DFT-r2SCAN gives an O atom (bonded to 2 In and 1 Ga; 3.12 Å from the defect) at an O vacancy (charge +2; the missing O was bonded to 2 In and 1 Ga; nearest metals In at 2.4 Å, Ga at 2.5 Å, In at 2.6 Å, Ga at 3.2 Å and In at 3.4 Å) in low-density amorphous InGaZnO4 (5.24 g/cm³) (remark: not checked against measurements; a learned potential made the glass; without the cell's charged background, about 0.2 eV higher per unit of positive charge; with the core hole its sign may differ) an initial-state O 1s binding energy relative to the average for oxygen in the defect-free film of -0.03 eV and an O 1s binding energy shift without final-state effects, relative to the same atom in the absence of the defect of 0.38 eV.